Simulation summary

SnSi7 (P21/m) by LDA → density of states N(E) averaged over approximately EF ± 0.4 eV 0.123 states/eV per atom
NbSe2 (P63/mmc), Li substituting for Nb (site 1 of 2), 1 in 12 by optPBE-vdW → density of states N(E) averaged over approximately EF ± 0.4 eV 0.645 states/eV per atom
manganese aluminum (Pm3̄m, no. 221), platinum replacing manganese, dopant: Pt, 25% by LDA (VWN) → density of states N(E) averaged over approximately EF ± 0.4 eV 0.930 states/eV per atom, spin polarisation near the Fermi level -49.25 %, total spin moment per cell 4.96 μ_B, maximum local spin moment 1.755 μ_B
BaPtZnIn (R3m), Al substituting for Pt, 1 in 8 by r²SCAN+rVV10 → density of states N(E) averaged over approximately EF ± 0.4 eV 0.520 states/eV per atom
Ag6 Cu1 Pd5 Sn4 (Fmm2, no. 42) by r2SCAN → density of states N(E) averaged over approximately EF ± 0.4 eV 0.348 states/eV per atom, mixing enthalpy with respect to Pmm2 Cu₃Ag₃Sn₂ and Pmm2 Ag₃Pd₃Sn₂ -13.44 meV/atom
Mg3CuAl3Ge2 (P31m), Sb substituting for Ge, 1 in 6 by LDA → density of states N(E) averaged over approximately EF ± 0.4 eV 0.279 states/eV per atom
Fe3PtNi2 (Pmma) by r2SCAN → density of states N(E) averaged over approximately EF ± 0.4 eV 0.582 states/eV per atom, spin polarisation near the Fermi level -52.19 %, maximum local spin moment 3.102 μ_B
Bi2 Pd9 Zn1 (P4/mmm, no. 123), neutral zinc on the bismuth site, supercell of 24 atoms by r²SCAN+SOC → density of states N(E) averaged over approximately EF ± 0.4 eV 0.659 states/eV per atom
gamma titanium aluminide, tantalum replacing titanium, substituted fraction x = 1/16 by vdW-DF-cx → density of states N(E) averaged over approximately EF ± 0.4 eV 0.871 states/eV per atom
Ca1 In1 Mg1 (I4/mmm, no. 139) by HSE06 → density of states N(E) averaged over approximately EF ± 0.4 eV 0.541 states/eV per atom
HfPdAgIn (F-43m), Zn substituting for In, 1 in 8 by r2SCAN → density of states N(E) averaged over approximately EF ± 0.4 eV 0.403 states/eV per atom
Ge4 Mo4 Ti1 Zr3 (Pm, no. 6) by r2SCAN → density of states N(E) averaged over approximately EF ± 0.4 eV 0.464 states/eV per atom, mixing enthalpy with respect to Pnma ZrMoGe and Pnma TiMoGe 9.196 meV/atom
Ca2 Cu1 Ga4 Pt3 (P4̄m2, no. 115), lanthanum replacing calcium, substituted fraction x = 1/8 by PBEsol → density of states N(E) averaged over approximately EF ± 0.4 eV 0.493 states/eV per atom
Au1 In2 La3 Mg1 Pt2 (Amm2, no. 38), germanium replacing indium, substituted fraction x = 1/8 by r2SCAN → density of states N(E) averaged over approximately EF ± 0.4 eV 0.594 states/eV per atom
C2 Pt1 Ti3 (P6₃/mmc, no. 194), silicon replacing carbon, substituted fraction x = 1/16 by PBEsol → density of states N(E) averaged over approximately EF ± 0.4 eV 0.552 states/eV per atom
Pd3AgCu2 (P4/mmm), neutral H interstitial, 24-atom cell by r²SCAN+SOC → density of states N(E) averaged over approximately EF ± 0.4 eV 0.737 states/eV per atom
As1 Cu2 O4 (I4₁/amd, no. 141), tin replacing arsenic, substituted fraction x = 1/4 by r2SCAN → density of states N(E) averaged over approximately EF ± 0.4 eV 0.279 states/eV per atom, spin polarisation near the Fermi level -98.78 %, total spin moment per cell 5.001 μ_B, maximum local spin moment 0.490 μ_B
LiVSi₂O₆ clinopyroxene (C2/c, no. 15) by MVS → density of states N(E) averaged over approximately EF ± 0.4 eV 0.340 states/eV per atom, spin polarisation near the Fermi level 100 %, maximum local spin moment 1.806 μ_B
Ru1 Zn6 (Fm3̄m, no. 225), indium replacing zinc, substituted fraction x = 1/24 by r²SCAN+SOC → density of states N(E) averaged over approximately EF ± 0.4 eV 0.350 states/eV per atom
indium bismuthide (P4/nmm, no. 129), tin replacing bismuth, substituted fraction x = 1/16 by OFR2 → density of states N(E) averaged over approximately EF ± 0.4 eV 0.379 states/eV per atom
Hf1 Si2 Ti2 (P4/mbm, no. 127), neutral titanium vacancy, supercell of 30 atoms by r²SCAN+SOC → density of states N(E) averaged over approximately EF ± 0.4 eV 0.689 states/eV per atom
Al1 Pd1 Ti1 (P6₃/mmc, no. 194), neutral aluminum vacancy, supercell of 36 atoms by N12 → density of states N(E) averaged over approximately EF ± 0.4 eV 0.728 states/eV per atom
Ir3 Ru1 Si4 Y2 (P4̄m2, no. 115) by optB86b-vdW → density of states N(E) averaged over approximately EF ± 0.4 eV 0.505 states/eV per atom
Nb2Pd (P4/nmm) by r²SCAN+SOC → density of states N(E) averaged over approximately EF ± 0.4 eV 0.791 states/eV per atom
Y4CuIn (P21/m), Sc substituting for Y (12-fold site), 1 in 16 by HSE06 → density of states N(E) averaged over approximately EF ± 0.4 eV 0.624 states/eV per atom
Hf1 N4 Nb1 Zr2 (I4̄m2, no. 119), neutral hafnium vacancy, supercell of 32 atoms by AM05 (remark: doubtful) → density of states N(E) averaged over approximately EF ± 0.4 eV 0.318 states/eV per atom
O3 Y4 (Fmmm, no. 69) by TM → density of states N(E) averaged over approximately EF ± 0.4 eV 0.579 states/eV per atom
Rh6Al2B (Fm-3m), Sn substituting for Al, 1 in 8 by r2SCAN → density of states N(E) averaged over approximately EF ± 0.4 eV 0.688 states/eV per atom
Cu2 Li1 Si1 (Fm3̄m, no. 225), iron replacing copper, substituted fraction x = 1/16 by HSE06 → density of states N(E) averaged over approximately EF ± 0.4 eV 0.186 states/eV per atom, spin polarisation near the Fermi level -1.84 %, maximum local spin moment 3.009 μ_B
La2 Pt1 Se1 (P6₃/mmc, no. 194), neutral selenium vacancy, supercell of 32 atoms by HSE06 → density of states N(E) averaged over approximately EF ± 0.4 eV 0.556 states/eV per atom
Cu1 Mg2 Sc1 (C2/m, no. 12) by r2SCAN → density of states N(E) averaged over approximately EF ± 0.4 eV 0.631 states/eV per atom
Ge3 Te4 (C2/m, no. 12) by LDA → density of states N(E) averaged over approximately EF ± 0.4 eV 0.474 states/eV per atom